DFT results

[r2SCAN+D3(BJ)-ATM] orthorhombic LiCaBi (Pnma), (100) surface, 15.4 Å film: electron affinity χ = 2.7 eV
[PET-MAD-S 1.6 (machine-learned potential)] monoclinic Hg4S3Te (Pm): volume = 28 Å³/atom